{"compound": "NO on Si(111) terminated by one CH3 group per surface Si atom", "system": "coverage 0.87 per nm², reacted: split into N (on Si) and O (on Si), 1 N-O bond opened", "method": "RPBE-D3//r2SCAN+rVV10", "remark": "not checked against measurements; other products may be lower", "reactive adsorption energy from the gas (negative if exothermic) [eV]": -3.20}
{"compound": "CH3CCH adsorbed on Si-terminated tetragonal MoSi2(112)", "method": "rev-vdW-DF2", "remark": "this method missed its lab check on binding energies", "harmonic free energy of adsorption at 10 Pa (200 °C) [eV]": -0.78, "harmonic free energy of adsorption at 10 Pa (300 °C) [eV]": -0.50, "harmonic free energy of adsorption at 10 Pa (400 °C) [eV]": -0.22}
{"compound": "P-doped silica glass (PSG, atomic P/Si = 1/8, Si32P4O74 supercell)", "system": "5 configurations, 110 atoms/cell", "method": "PBE0-D3(BJ) on r2SCAN+rVV10 geometries", "remark": "the glass is a bond-switching model", "theoretical median gap at Γ with tail states [eV]": 7.79}
{"compound": "an O vacancy in amorphous InGaZnO4 of low density (4.75 g/cm³)", "system": "mean over sites, Fermi level at the conduction band minimum, against ½O2", "method": "HSE06 (relaxed in HSE06)", "remark": "a learned potential made the glass; not checked against measurements", "formation energy (charge +2) [eV]": 4.21, "formation energy (charge 0) [eV]": 3.25}
{"compound": "4H-SiC", "system": "interstitial W (W_i), N↑ − N↓ equivalent to 1 μB at q = +1 and 0 μB at q = 0", "method": "r²SCAN", "remark": "from an extrapolated curve; such barriers missed their lab check, and real ones can be far lower", "classical capture barrier from the configuration-coordinate curves (hole capture at charge 0) [eV]": 0.93}
{"compound": "the gas-phase reaction Hf(CH3O)(MeCp)2(CH3) + cyclo[NHSiH2NHSiH2] → Hf(cyclo[NSiH2NHSiH2])(CH3O)(MeCp)(CH3) + MeCpH", "system": "second reactant: a molecular model of a silazane ring of two Si; surface modeled: silicon nitride; MeCpH: 1-methylcyclopentadiene", "method": "ωB97X-D3(BJ)", "remark": "a structure keeps a stray imaginary mode", "activation entropy at 298 K and 1 bar (from separated reactants, singlet path) [J/(mol K)]": -180.5, "zero-point contribution to the activation enthalpy (from separated reactants, singlet path) [kJ/mol]": -9.5}
{"compound": "gas-phase dissociative ionization e⁻ + GaMe(OH2) → Ga(OH2)⁺ + CH3 + 2 e⁻", "method": "CCSD(T)//ωB97X-D3(BJ)", "remark": "not checked against measurements", "thermochemical threshold energy at 0 K [eV]": 7.81}
{"compound": "gas-phase adduct of W(CO)5 with H2O preceding oxidative addition to form WH(OH)(CO)5", "system": "spin singlet", "method": "r2SCAN-D4//ωB97X-D3(BJ)", "remark": "not checked against measurements", "enthalpy at 298 K relative to the separated reactants [kJ/mol]": -89.4}
{"compound": "ScRh3Si7", "space_group": "R-3c", "system": "r2SCAN lattice parameters and atomic positions", "method": "LAK", "product ρλ of resistivity and mean free path (constant mean free path, along a) [×10⁻¹⁶ Ω m²]": 50.3, "product ρλ of resistivity and mean free path (constant mean free path, along c) [×10⁻¹⁶ Ω m²]": 125, "product ρλ of resistivity and mean free path (constant mean free path, from the conductivity's mean over directions) [×10⁻¹⁶ Ω m²]": 62.8}
{"compound": "surface-bound SiF on the (321) facet of molybdenum", "system": "1.11 nm² surface supercell", "method": "r2SCAN+rVV10//rev-vdW-DF2", "remark": "at best metastable in rev-vdW-DF2; a forced packing, past saturation", "mean formation energy per adsorbate (12.6 per nm², against HF(g), SiH4(g) and H2(g)) [eV]": -2.37}
{"compound": "TiSi2", "space_group": "Fddd", "system": "0.2 at.% excess Ti, with a the shortest axis and c the longest", "method": "RPBE + dilute-defect thermodynamics", "remark": "the same calculation in r2SCAN missed its lab check on diffusion in compounds", "effective activation energy at 300 °C of diffusion by the Si vacancy, formation plus migration (along b) [eV]": 1.99, "effective activation energy at 300 °C of diffusion by the Ti vacancy, formation plus migration (along b) [eV]": 7.41, "effective activation energy at 300 °C of diffusion by the Si interstitial, formation plus migration (along b) [eV]": 3.40, "effective activation energy at 300 °C of diffusion by the Ti interstitial, formation plus migration (along b) [eV]": 3.22}
{"compound": "stepped Ir(211) with one Ir atom at a depth of 2.2 Å replaced by S", "method": "rev-vdW-DF2", "remark": "this method missed its lab check on pure metals; metastable, as the impurity lies over 1 eV lower away from the site", "substitution energy (S taken from gaseous H2S minus H2, Ir returned to solid Ir) [eV]": 1.83, "segregation energy (from the like site 4.6 Å deep, negative if this site is favored) [eV]": -0.58}
{"compound": "gamma-TiAl", "space_group": "P4/mmm", "method": "LAK", "remark": "not checked against measurements", "Fermi surface area summed over both spins [Å⁻²]": 33.4, "mean Fermi velocity [×10⁵ m/s]": 4.81, "density of states at the Fermi level [states/(eV atom)]": 0.744}
{"compound": "the transition state of the gas-phase oxidative addition RhCl(PF3) + H2O → RhH(OH)Cl(PF3)", "system": "singlet path", "method": "ωB97X-D3(BJ)", "O-H distance (breaking bond) [Å]": 1.51, "O-H Mayer bond order (breaking bond)": 0.28, "Rh-O distance (forming bond) [Å]": 2.00, "Rh-O Mayer bond order (forming bond)": 0.66, "Rh-H distance (forming bond) [Å]": 1.54, "Rh-H Mayer bond order (forming bond)": 0.70}
{"compound": "a-HfO2 with an OH site density of 6.7 sites/nm²", "system": "reaction SiMe3(NHSiMe3) → SiMe3* + NHSiMe3* (SiMe3(NHSiMe3) = hexamethyldisilazane), cell footprint 1.19 nm², gas pressure set to 10 Pa", "method": "transition-state theory on optB88-vdW//r2SCAN+rVV10", "remark": "r2SCAN+rVV10 missed its lab check on sticking probabilities; one patch of a glass that a learned potential made; with estimated vibrations", "log10 of the rate constant of the reaction from the adsorbed state in s⁻¹ (250 °C)": -1.2}
{"compound": "O adsorbed on clean cubic TaN(100), coverage 20.8 nm⁻²", "system": "surface unit cell of 0.77 nm²", "method": "r2SCAN+rVV10", "remark": "a rebuilt layer, which a real surface needn't reach; r2SCAN+rVV10's magnetism here may be an artefact; the slab may be too thin; the starting surface has a lower form", "mean Bader charge before the modification (surface Ta bonded to 1 O of the added atoms) [e]": 1.94, "mean Bader charge after the modification (surface Ta bonded to 1 O of the added atoms) [e]": 2.41, "mean length of the intact back bonds to N before the modification (surface Ta bonded to 1 O of the added atoms) [Å]": 2.191, "mean length of the intact back bonds to N after the modification (surface Ta bonded to 1 O of the added atoms) [Å]": 2.199}
{"compound": "atomic H adsorbed on Ge(100)-(2×1), with one H on each dimer atom", "system": "coverage 0.78 per nm², reacted: H2 (with H from the surface, unbound)", "method": "r2SCAN+rVV10", "remark": "not checked against measurements; other products may be lower", "reactive adsorption energy from the gas (negative if exothermic) [eV]": -1.53}
{"compound": "non-crystalline In-Zn oxide of metal composition In:Zn = 1:1", "system": "Zn atom (with a share of the trapped electrons; neighbours O at 1.96, 2.07 and 2.09 Å; nearest metal In at 2.61 Å; 3.09 Å from the defect) at interstitial H (charge -1; as a hydroxyl; nearest metals In at 2.7 Å, In at 2.7 Å, In at 2.9 Å, In at 3.1 Å and Zn at 3.1 Å)", "method": "r²SCAN", "remark": "such values missed their lab check; a learned potential made the glass; it may ionize in a larger cell; metals trap two of the electrons, and in HSE06 such forms are almost never as stable as charge +1; includes a lasting rearrangement of the glass", "quadrupole coupling C_Q of ⁶⁷Zn [MHz]": -15.6, "field-gradient asymmetry η": 0.79}
{"compound": "gaseous Mo(NtBu)Br2", "system": "name: dibromo(tert-butylimido)molybdenum", "method": "ωB97X-D3(BJ)", "Mo-N distance [Å]": 1.677, "Mo-Br distance (center to ligand) [Å]": 2.431, "Br-Mo-Br angle [degrees]": 131, "Br-Mo-N angle [degrees]": 115}
{"compound": "AlH2I adsorbate on the Al/Sc-terminated Al3Sc(111) facet", "method": "detailed balance with unit sticking on rev-vdW-DF2", "remark": "this method missed its lab check on binding energies; some starts fell apart, so it may be short-lived", "log10 of the desorption rate constant in s⁻¹ (200 °C)": -3.0, "log10 of the desorption rate constant in s⁻¹ (300 °C)": 0.4, "log10 of the desorption rate constant in s⁻¹ (400 °C)": 2.7}
{"compound": "gas-phase dimer dissociation [LiBr]2 → 2 LiBr", "method": "CCSD(T)//ωB97X-D3(BJ)", "remark": "not checked against measurements", "bond dissociation energy at 0 K [eV]": 2.06}
{"compound": "surface reaction CH3C(N)NC(CH2)O* + O* ⟶ CH3C(N)NC(CH)O* + OH* on the Cu(111) slab", "method": "r2SCAN+rVV10//rev-vdW-DF2", "remark": "not checked against measurements", "reaction energy (each species adsorbed separately) [eV]": 0.19}
{"compound": "(N, F) co-doped SrTiO3 perovskite (1 N and 1 F on O sites per 8 f.u.)", "system": "minimum-energy configuration among those sampled, fully optimized, P1 symmetry, a ≤ b ≤ c in pseudocubic notation", "method": "LDA", "remark": "not checked against measurements; functionals disagree on how polar it is; its symmetry isn't settled; omits the quantum motion that keeps real SrTiO3 non-polar; includes local shifts around the defects", "mean polar displacement of Ti along a [Å]": 0.009, "mean polar displacement of Ti along b [Å]": 0.003, "mean polar displacement of Ti along c [Å]": 0.032}
{"compound": "OH-terminated α-cristobalite SiO2(101) bearing 4.9 single Si–OH groups per square nanometer", "system": "O atom (in C4H9AlO; bonded to C and Al; accepting an H bond from O) of the adsorbed product of the step O-AlMe(OiPr)* + H → O-AlMe(OCMe2)* + H2 (earlier: AlMe2(OiPr) monomer binds at O-H and loses Me as CH4), adsorbed at an areal density of 0.61/nm²", "method": "r2SCAN+rVV10", "remark": "the product may have lower forms", "bond length O-C [Å]": 1.38, "bond length O-Al [Å]": 1.75, "hydrogen-bond length from H to its acceptor (accepted from O) [Å]": 1.64, "height above the adsorbate-free surface's top heavy atom [Å]": 1.2}